Calculated properties

r2SCAN gives ErNi10Si2 (space group No. 129) an average Bader volume of Er of 13.6 Å³, an average Bader volume of Ni of 11.5 Å³ and an average Bader volume of Si of 10.8 Å³.
r2SCAN gives RaCuSF (space group No. 129) an average Bader volume of Ra of 27.2 Å³, an average Bader volume of Cu of 13.3 Å³, an average Bader volume of S of 25.4 Å³ and an average Bader volume of F of 15.0 Å³.
r2SCAN gives Rb2GdInO4 (space group No. 164) an average Bader volume of Rb of 22.3 Å³, an average Bader volume of Gd of 14.6 Å³, an average Bader volume of In of 13.2 Å³ and an average Bader volume of O of 15.1 Å³.
r2SCAN predicts that Y3CuO (space group No. 63) has an average Bader volume of Y of 18.5 Å³, an average Bader volume of Cu of 31.3 Å³ and an average Bader volume of O of 14.0 Å³.
r2SCAN predicts that Sc4Co3 (space group No. 166) has an average Bader volume of Sc of 12.3 Å³ and an average Bader volume of Co of 23.7 Å³.
r2SCAN predicts that Zn12Bi (space group No. 139) has an average Bader volume of Zn of 15.0 Å³ and an average Bader volume of Bi of 26.2 Å³.
r2SCAN gives CdSe2O5 (space group No. 15) an average Bader volume of Cd of 14.5 Å³, an average Bader volume of Se of 15.6 Å³ and an average Bader volume of O of 15.2 Å³.
r2SCAN+rVV10 predicts that C14H16Cl2PtS2 (space group No. 2) has an average Bader volume of Pt of 22.2 Å³, an average Bader volume of C of 11.0 Å³, an average Bader volume of H of 6.5 Å³, an average Bader volume of S of 19.9 Å³ and an average Bader volume of Cl of 31.2 Å³.
r2SCAN+rVV10 gives Ba2ZrTe4 (space group No. 11) an average Bader volume of Ba of 29.8 Å³, an average Bader volume of Zr of 17.4 Å³ and an average Bader volume of Te of 50.5 Å³.
r2SCAN predicts that V2Ru5GaB2 (space group No. 127) has an average Bader volume of V of 9.9 Å³, an average Bader volume of Ru of 15.4 Å³, an average Bader volume of Ga of 10.7 Å³ and an average Bader volume of B of 6.8 Å³.
r2SCAN+rVV10 gives Ba4As2Te (space group No. 141) an average Bader volume of Ba of 33.7 Å³, an average Bader volume of As of 50.1 Å³ and an average Bader volume of Te of 63.9 Å³.
r2SCAN gives LiAc2NpS5 (space group No. 36) an average Bader volume of Li of 3.5 Å³, an average Bader volume of Ac of 24.2 Å³, an average Bader volume of Np of 21.0 Å³ and an average Bader volume of S of 29.6 Å³.
r2SCAN predicts that HfCrSb4 (space group Cm) has an average Bader volume of Hf of 15.3 Å³, an average Bader volume of Cr of 13.7 Å³ and an average Bader volume of Sb of 28.8 Å³.
r2SCAN+U+rVV10 gives Rb3FeBr5 (space group No. 72) an average Bader volume of Rb of 28.4 Å³, an average Bader volume of Fe of 14.2 Å³ and an average Bader volume of Br of 41.5 Å³.
r2SCAN predicts that Ru3Ir7 (space group No. 12) has an average Bader volume of Ru of 12.6 Å³ and an average Bader volume of Ir of 14.6 Å³.
r2SCAN gives MoZnSn4 (space group No. 140) an average Bader volume of Mo of 18.2 Å³, an average Bader volume of Zn of 16.3 Å³ and an average Bader volume of Sn of 24.6 Å³.